{"formula": "Cd2Ge2Sb3N(201)", "sg": "No. 5", "xc": "PBEsol", "surface energy [J/m²]": 0.47}